First-principles data

## F-43m BAs(110) on P42/mmc PtS(101)
r2SCAN+rVV10 results
work of separation: 1.36 J/m²
shortest distance across: 1.92 Å
interface dipole: -0.173 eV